DFT results

We ran r²SCAN on orthorhombic AlGa5Mg6 in #71 and found that its mean density of states in a window of roughly ±0.4 eV centred on EF is 0.318 states/eV per atom.

We ran HSE03 on tetragonal AgLa5Mg4 in #123 and found that its mean density of states in a window of roughly ±0.4 eV centred on EF is 0.910 states/eV per atom.

When Ga substituting for In (14-fold site) in SrCaLa2In4 in R-3m (1 in 16) is calculated with r²SCAN, the mean density of states in a window of roughly ±0.4 eV centred on EF is 0.614 states/eV per atom.

We ran HSE06+D3(BJ) on N(Se) in 2Ha-TaSe2 (substituted fraction x = 1/16) (remark: doubtful: the cell isn't fully relaxed) and found that its mean density of states in a window of roughly ±0.4 eV centred on EF is 0.521 states/eV per atom.

When Ru substituting for Ge in Ti5Ge3 in P63/mcm (1 in 12) is calculated with GGA-PBEsol, the mean density of states in a window of roughly ±0.4 eV centred on EF is 0.835 states/eV per atom.

We ran optB88-vdW on rhombohedral Sn4AuNi2 in #166 and found that its mean density of states in a window of roughly ±0.4 eV centred on EF is 0.383 states/eV per atom.

We ran HSE on a neutral Pt vacancy in BaPtZn3 in I4mm (25-atom cell) and found that its mean density of states in a window of roughly ±0.4 eV centred on EF is 0.452 states/eV per atom.

When monoclinic Ni3Pt2 in #6 is calculated with r²SCAN, the mean density of states in a window of roughly ±0.4 eV centred on EF is 0.877 states/eV per atom, the spin polarization P close to the Fermi level is -55.80 % and the largest local spin magnetic moment μ_spin is 1.006 μB.

When tetragonal Sn6Fe4Mg in #121 is calculated with BEEF-vdW, the mean density of states in a window of roughly ±0.4 eV centred on EF is 0.739 states/eV per atom, the spin polarization P close to the Fermi level is -29.66 % and the largest local spin magnetic moment μ_spin is 1.834 μB.

When cubic Al4Co3Pt in #229 is calculated with rVV10, the mean density of states in a window of roughly ±0.4 eV centred on EF is 0.450 states/eV per atom, the spin polarization P close to the Fermi level is 30.27 % and the largest local spin magnetic moment μ_spin is 0.543 μB.

When Zn substituting for In (site 2 of 2) in Y12In3Al in P4/mmm (1 in 6) is calculated with r²SCAN, the mean density of states in a window of roughly ±0.4 eV centred on EF is 1.166 states/eV per atom.

We ran GAM on Sb(Sn) in tetragonal SnSc2Mg in #123 (substituted fraction x = 1/8) and found that its mean density of states in a window of roughly ±0.4 eV centred on EF is 1.010 states/eV per atom.

When W substituting for Zr in Zr4Nb2C3N3 in C2/m (1 in 12) is calculated with HSE, the mean density of states in a window of roughly ±0.4 eV centred on EF is 0.209 states/eV per atom.

When Ti(Al) in G-phase Al12Mn (substituted fraction x = 1/24) is calculated with SCAN, the mean density of states in a window of roughly ±0.4 eV centred on EF is 0.378 states/eV per atom.

We ran rSCAN on a neutral V-on-Mo antisite in V2Mo in Fd-3m (24-atom cell) and found that its mean density of states in a window of roughly ±0.4 eV centred on EF is 0.676 states/eV per atom.

When Mn(Al) in MoSi2-type AlAu2 (substituted fraction x = 1/9) is calculated with HSEsol, the mean density of states in a window of roughly ±0.4 eV centred on EF is 0.206 states/eV per atom, the spin polarization P close to the Fermi level is 2.30 %, the cell spin magnetic moment is 4.334 μB and the largest local spin magnetic moment μ_spin is 4.399 μB.

When NiAs-type TiS is calculated with HSE, the mean density of states in a window of roughly ±0.4 eV centred on EF is 0.421 states/eV per atom.

We ran r²SCAN on orthorhombic Zn4PdAg3Ba2 in #21 and found that its mean density of states in a window of roughly ±0.4 eV centred on EF is 0.436 states/eV per atom, its shear modulus (VRH average) is 14.59 GPa, its polycrystalline Young's modulus (Hill) is 40.11 GPa, its VRH Poisson's ratio is 0.374, its aggregate compressional wave velocity VP is 3.202 km s⁻¹ and its transverse acoustic velocity vT in polycrystalline form is 1.434 km s⁻¹.

We ran DFT-LDA on tetragonal In12ScSr3 in #123 and found that its mean density of states in a window of roughly ±0.4 eV centred on EF is 0.535 states/eV per atom.

We ran optB88-vdW on neutral Si(Ir) in tetragonal IrSrSi in #129 (24-atom supercell) and found that its mean density of states in a window of roughly ±0.4 eV centred on EF is 0.499 states/eV per atom.

When Pd(Ir) (next to 1 Fe and 7 Ga) in monoclinic Ga5Ir6Fe in #12 (substituted fraction x = 1/12) is calculated with r²SCAN, the mean density of states in a window of roughly ±0.4 eV centred on EF is 0.337 states/eV per atom, the spin polarization P close to the Fermi level is -17.47 %, the cell spin magnetic moment is 8.406 μB and the largest local spin magnetic moment μ_spin is 3.404 μB.

We ran GGA-PBEsol on neutral O(i) in tetragonal CuWTi2 in #123 (32-atom supercell) and found that its mean density of states in a window of roughly ±0.4 eV centred on EF is 0.900 states/eV per atom.

We ran GGA-PBEsol on rhombohedral W2Cr3V3 in #166 and found that its mean density of states in a window of roughly ±0.4 eV centred on EF is 0.779 states/eV per atom and its ΔE_mix vs. Im-3m V3W5 and Im-3m V3Cr5 is 45.89 meV/atom.

When Ti(Ta) in rhombohedral Nb2Ta2HfC5 in #166 (substituted fraction x = 1/8) is calculated with HSE, the mean density of states in a window of roughly ±0.4 eV centred on EF is 0.237 states/eV per atom.